Simulation summary

[DFT (PBEsol)] monoclinic Zr4N5 in C2/m: V/N = 12.9 A^3/atom
[AM05] monoclinic Sn2GeTe3Se in Cm (remark: doubtful: it includes the strain energy of another functional's geometry): formation energy per atom = -0.19 eV per atom
[r2SCAN+SOC] orthorhombic Sr3Mg4Au4 in Immm, neutral V(Sr) (14-fold site), pure-element reservoirs, 33-atom supercell (remark: doubtful: it includes the strain energy of another functional's geometry): formation enthalpy = 2.98 eV
[DSH] rhombohedral cadmium cyanamide in R-3m, Mn(Cd), x_Mn = 12.5%: theoretical largest gap near E_F = 4.267 eV, theoretical highest occupied to lowest unoccupied eigenvalue gap = 4.267 eV, net magnetic moment of the simulation cell (spin only) = 5 μB, maximum local spin moment = 4.593 μB